DFT results

With r2SCAN with half a core hole, we obtain for an O atom (neighbours Ga at 2.00 Å (which has 5 O), In at 2.09 Å (5 O), In at 2.16 Å (6 O), In at 2.44 Å (7 O)) in a-InGaO (In:Ga = 2:1) (defect-free, quenched sample 2, 1 eV broadening, energy scale calibrated to ZnO's measured peak) (remark: such values missed their lab check; a learned potential made the glass) an onset of the O K-edge absorption (where the cross-section reaches 0.25 Mb) of 531.48 eV, a centroid of the O K-edge absorption (over 528 to 548 eV) of 538.85 eV, a peak energy of the O K-edge absorption (1st of 3 peaks) of 533.6 eV, a peak energy of the O K-edge absorption (2nd of 3 peaks) of 539.6 eV and a peak energy of the O K-edge absorption (3rd of 3 peaks) of 545.0 eV.
Calculations on an O atom (neighbours Zn at 2.00 Å (which has 4 O), In at 2.04 Å (4 O), In at 2.08 Å (5 O)) in low-density a-InGaZnO$_{4}$ model with ρ = 5.24 g·cm⁻³ (defect-free, quenched sample 8, 1 eV broadening, energy scale calibrated to ZnO's measured peak) with r2SCAN with half a core hole (remark: such values missed their lab check; a learned potential made the glass) yield an onset of the O K-edge absorption (where the cross-section reaches 0.25 Mb) of 530.90 eV, a centroid of the O K-edge absorption (over 528 to 548 eV) of 538.45 eV, a peak energy of the O K-edge absorption (1st of 4 peaks) of 532.6 eV, a peak energy of the O K-edge absorption (2nd of 4 peaks) of 534.6 eV, a peak energy of the O K-edge absorption (3rd of 4 peaks) of 539.7 eV and a peak energy of the O K-edge absorption (4th of 4 peaks) of 541.9 eV.
Calculations on an O atom (neighbours Ga at 1.85 Å (which has 5 O), Ga at 1.86 Å (5 O), Zn at 1.99 Å (4 O)) in a-GaZnO (Ga:Zn = 5:1) (defect-free, quenched sample 1, 1 eV broadening, energy scale calibrated to ZnO's measured peak) with r2SCAN with half a core hole (remark: such values missed their lab check; a learned potential made the glass) yield an onset of the O K-edge absorption (where the cross-section reaches 0.25 Mb) of 532.49 eV, a centroid of the O K-edge absorption (over 528 to 548 eV) of 539.42 eV, a peak energy of the O K-edge absorption (1st of 3 peaks) of 535.5 eV, a peak energy of the O K-edge absorption (2nd of 3 peaks) of 539.3 eV and a peak energy of the O K-edge absorption (3rd of 3 peaks) of 544.0 eV.
Calculations on an O atom (neighbours Zn at 2.02 Å (which has 4 O), Zn at 2.03 Å (4 O), Zn at 2.11 Å (4 O), In at 2.23 Å (5 O)) in a-InZnO (In:Zn = 1:5) (defect-free, quenched sample 3, 1 eV broadening, energy scale calibrated to ZnO's measured peak) with r2SCAN with half a core hole (remark: such values missed their lab check; a learned potential made the glass) yield an onset of the O K-edge absorption (where the cross-section reaches 0.25 Mb) of 531.34 eV, a centroid of the O K-edge absorption (over 528 to 548 eV) of 538.40 eV, a peak energy of the O K-edge absorption (1st of 3 peaks) of 534.3 eV, a peak energy of the O K-edge absorption (2nd of 3 peaks) of 538.2 eV and a peak energy of the O K-edge absorption (3rd of 3 peaks) of 546.1 eV.
Calculations on an O atom (neighbours Ga at 1.76 Å (which has 3 O), In at 2.06 Å (6 O), Zn at 2.17 Å (5 O); 3.11 Å from the defect) at an O vacancy (charge +2; the missing O was bonded to 2 In and 2 Ga; nearest metals Ga at 2.4 Å, In at 2.5 Å, Ga at 2.6 Å, In at 2.9 Å and In at 3.6 Å) in amorphous In-Ga-Zn oxide (In:Ga:Zn = 2:3:1) (1 eV broadening, energy scale calibrated to ZnO's measured peak) with r2SCAN with half a core hole (remark: such values missed their lab check; a learned potential made the glass) yield an onset of the O K-edge absorption (where the cross-section reaches 0.25 Mb) of 530.55 eV, a centroid of the O K-edge absorption (over 528 to 548 eV) of 538.79 eV, a peak energy of the O K-edge absorption (1st of 4 peaks) of 534.4 eV, a peak energy of the O K-edge absorption (2nd of 4 peaks) of 535.9 eV, a peak energy of the O K-edge absorption (3rd of 4 peaks) of 537.8 eV and a peak energy of the O K-edge absorption (4th of 4 peaks) of 545.2 eV.
Calculations on an O atom (neighbours Ga at 1.93 Å (which has 4 O), Zn at 1.94 Å (4 O), Ga at 2.00 Å (3 O), Zn at 2.07 Å (4 O); 1.7 Å from the defect) at an O vacancy (charge 0; the missing O was bonded to 2 Ga and 1 Zn; nearest metals Ga at 1.4 Å, Zn at 1.8 Å, Ga at 2.0 Å, Zn at 3.1 Å and Zn at 3.2 Å) in amorphous Ga-Zn oxide (Ga:Zn = 1:1) (1 eV broadening, energy scale calibrated to ZnO's measured peak) with r2SCAN with a full core hole (remark: such values missed their lab check; a learned potential made the glass) yield an onset of the O K-edge absorption (where the cross-section reaches 0.25 Mb) of 532.45 eV, a centroid of the O K-edge absorption (over 528 to 548 eV) of 538.99 eV, a peak energy of the O K-edge absorption (1st of 3 peaks) of 533.7 eV, a peak energy of the O K-edge absorption (2nd of 3 peaks) of 536.5 eV and a peak energy of the O K-edge absorption (3rd of 3 peaks) of 542.1 eV.
Calculations on an O atom (neighbours Zn at 1.93 Å (which has 4 O), Zn at 2.03 Å (4 O), Zn at 2.05 Å (4 O), In at 2.22 Å (6 O)) in amorphous In-Zn oxide (In:Zn = 2:1) (defect-free, quenched sample 1, 1 eV broadening, energy scale calibrated to ZnO's measured peak) with LAK with a full core hole on r2SCAN geometries (remark: such values missed their lab check; a learned potential made the glass) yield an onset of the O K-edge absorption (where the cross-section reaches 0.25 Mb) of 531.94 eV, a centroid of the O K-edge absorption (over 528 to 548 eV) of 538.35 eV, a peak energy of the O K-edge absorption (1st of 3 peaks) of 534.1 eV, a peak energy of the O K-edge absorption (2nd of 3 peaks) of 540.8 eV and a peak energy of the O K-edge absorption (3rd of 3 peaks) of 546.1 eV.
With r2SCAN with a full core hole, we obtain for an O atom (of a hydroxyl; neighbours Ga at 1.85 Å (which has 4 O), Ga at 1.87 Å (4 O); H at 1.053 Å; 1.05 Å from the defect) at interstitial H (charge +1; as a hydroxyl; nearest metals Ga at 2.2 Å, Ga at 2.4 Å, Ga at 2.6 Å, Ga at 3.1 Å and Zn at 3.3 Å) in amorphous Ga-Zn oxide (Ga:Zn = 2:1) (1 eV broadening, energy scale calibrated to ZnO's measured peak) (remark: such values missed their lab check; a learned potential made the glass) an onset of the O K-edge absorption (where the cross-section reaches 0.25 Mb) of 533.86 eV, a centroid of the O K-edge absorption (over 528 to 548 eV) of 539.89 eV, a peak energy of the O K-edge absorption (1st of 2 peaks) of 536.6 eV and a peak energy of the O K-edge absorption (2nd of 2 peaks) of 540.1 eV.
With r2SCAN with half a core hole, we obtain for an O atom (of a hydroxyl; neighbours Ga at 1.89 Å (which has 4 O), Ga at 2.03 Å (6 O); H at 0.974 Å; 0.97 Å from the defect) at interstitial H (charge +1; as a hydroxyl; nearest metals Ga at 2.3 Å, Ga at 2.5 Å, Ga at 2.5 Å, Ga at 2.7 Å and Ga at 3.2 Å) in a-InGaO (In:Ga = 1:5) (1 eV broadening, energy scale calibrated to ZnO's measured peak) (remark: such values missed their lab check; a learned potential made the glass) an onset of the O K-edge absorption (where the cross-section reaches 0.25 Mb) of 534.65 eV, a centroid of the O K-edge absorption (over 528 to 548 eV) of 540.47 eV, a peak energy of the O K-edge absorption (1st of 3 peaks) of 538.0 eV, a peak energy of the O K-edge absorption (2nd of 3 peaks) of 540.7 eV and a peak energy of the O K-edge absorption (3rd of 3 peaks) of 543.7 eV.
Calculations on an O atom (of a hydroxyl; neighbours Zn at 1.98 Å (which has 4 O), Zn at 2.07 Å (5 O), Zn at 2.40 Å (5 O); H at 0.977 Å; 0.98 Å from the defect) at interstitial H (charge +1; as a hydroxyl; nearest metals Zn at 2.4 Å, Zn at 2.5 Å, Zn at 2.6 Å, Zn at 2.8 Å and Zn at 2.8 Å) in a-GaZnO (Ga:Zn = 1:5) (1 eV broadening, energy scale calibrated to ZnO's measured peak) with r2SCAN with half a core hole (remark: such values missed their lab check; a learned potential made the glass) yield an onset of the O K-edge absorption (where the cross-section reaches 0.25 Mb) of 533.50 eV, a centroid of the O K-edge absorption (over 528 to 548 eV) of 540.11 eV, a peak energy of the O K-edge absorption (1st of 5 peaks) of 536.0 eV, a peak energy of the O K-edge absorption (2nd of 5 peaks) of 537.7 eV, a peak energy of the O K-edge absorption (3rd of 5 peaks) of 540.8 eV and a peak energy of the O K-edge absorption (4th of 5 peaks) of 542.7 eV.
With LAK with a full core hole on r2SCAN geometries, we obtain for an O atom (of a hydroxyl; neighbours In at 2.28 Å (which has 6 O), In at 2.41 Å (6 O), In at 2.48 Å (6 O); H at 0.965 Å; 0.97 Å from the defect) at interstitial H (charge +1; as a hydroxyl; nearest metals In at 2.7 Å, Zn at 2.7 Å, Zn at 2.8 Å, In at 2.8 Å and In at 2.9 Å) in amorphous InGaZnO_x (In/Ga/Zn molar ratio 4/1/1) (1 eV broadening, energy scale calibrated to ZnO's measured peak) (remark: such values missed their lab check; a learned potential made the glass) an onset of the O K-edge absorption (where the cross-section reaches 0.25 Mb) of 532.49 eV, a centroid of the O K-edge absorption (over 528 to 548 eV) of 538.67 eV, a peak energy of the O K-edge absorption (1st of 2 peaks) of 534.6 eV and a peak energy of the O K-edge absorption (2nd of 2 peaks) of 536.0 eV.
With r2SCAN with half a core hole, we obtain for an O atom (neighbours Ga at 1.83 Å (which has 4 O), Ga at 1.97 Å (5 O), In at 2.16 Å (5 O); 3.82 Å from the defect) at an O vacancy (charge 0; the missing O was bonded to 1 Ga and 2 Zn; nearest metals Zn at 1.5 Å, Ga at 1.7 Å, Zn at 1.9 Å, Ga at 3.2 Å and In at 3.6 Å) in amorphous InGaZnO_x (In/Ga/Zn molar ratio 1/4/1) (1 eV broadening, energy scale calibrated to ZnO's measured peak) (remark: such values missed their lab check; a learned potential made the glass; includes a lasting rearrangement of the glass) an onset of the O K-edge absorption (where the cross-section reaches 0.25 Mb) of 532.04 eV, a centroid of the O K-edge absorption (over 528 to 548 eV) of 538.92 eV, a peak energy of the O K-edge absorption (1st of 2 peaks) of 534.7 eV and a peak energy of the O K-edge absorption (2nd of 2 peaks) of 536.6 eV.
With r2SCAN with a full core hole, we obtain for an O atom (neighbours Ga at 1.82 Å (which has 4 O), Zn at 2.05 Å (4 O), Zn at 2.12 Å (5 O), In at 2.18 Å (5 O); 2.57 Å from the defect) at an O vacancy (charge 0; the missing O was bonded to 2 In and 1 Ga; nearest metals In at 1.7 Å, In at 1.8 Å, Ga at 2.4 Å, In at 3.0 Å and Ga at 3.4 Å) in amorphous In-Ga-Zn oxide (In:Ga:Zn = 3:2:1) (1 eV broadening, energy scale calibrated to ZnO's measured peak) (remark: such values missed their lab check; a learned potential made the glass) an onset of the O K-edge absorption (where the cross-section reaches 0.25 Mb) of 532.10 eV, a centroid of the O K-edge absorption (over 528 to 548 eV) of 538.58 eV and a peak energy of the O K-edge absorption (the only peak) of 536.3 eV.
Calculations on an O atom (neighbours Ga at 1.87 Å (which has 4 O), In at 2.08 Å (5 O), In at 2.11 Å (5 O)) in a-InGaO (In:Ga = 1:2) (defect-free, quenched sample 8, 1 eV broadening, energy scale calibrated to ZnO's measured peak) with r2SCAN with a full core hole (remark: such values missed their lab check; a learned potential made the glass) yield an onset of the O K-edge absorption (where the cross-section reaches 0.25 Mb) of 532.02 eV, a centroid of the O K-edge absorption (over 528 to 548 eV) of 538.40 eV, a peak energy of the O K-edge absorption (1st of 4 peaks) of 533.3 eV, a peak energy of the O K-edge absorption (2nd of 4 peaks) of 534.5 eV, a peak energy of the O K-edge absorption (3rd of 4 peaks) of 537.8 eV and a peak energy of the O K-edge absorption (4th of 4 peaks) of 544.0 eV.
Calculations on an O atom (neighbours Ga at 1.86 Å (which has 4 O), Zn at 1.92 Å (4 O), In at 2.14 Å (6 O)) in amorphous InGaZnO_x (In/Ga/Zn molar ratio 2/1/1) (defect-free, quenched sample 6, 1 eV broadening, energy scale calibrated to ZnO's measured peak) with r2SCAN with half a core hole (remark: such values missed their lab check; a learned potential made the glass) yield an onset of the O K-edge absorption (where the cross-section reaches 0.25 Mb) of 531.79 eV, a centroid of the O K-edge absorption (over 528 to 548 eV) of 538.78 eV, a peak energy of the O K-edge absorption (1st of 3 peaks) of 533.4 eV, a peak energy of the O K-edge absorption (2nd of 3 peaks) of 535.6 eV and a peak energy of the O K-edge absorption (3rd of 3 peaks) of 537.5 eV.
Calculations on an O atom (neighbours Ga at 1.84 Å (which has 4 O), Ga at 1.88 Å (4 O), Zn at 1.95 Å (4 O)) in amorphous Ga-Zn oxide (Ga:Zn = 1:2) (defect-free, quenched sample 4, 1 eV broadening, energy scale calibrated to ZnO's measured peak) with LAK with a full core hole on r2SCAN geometries (remark: such values missed their lab check; a learned potential made the glass) yield an onset of the O K-edge absorption (where the cross-section reaches 0.25 Mb) of 532.68 eV, a centroid of the O K-edge absorption (over 528 to 548 eV) of 538.42 eV, a peak energy of the O K-edge absorption (1st of 2 peaks) of 534.9 eV and a peak energy of the O K-edge absorption (2nd of 2 peaks) of 543.7 eV.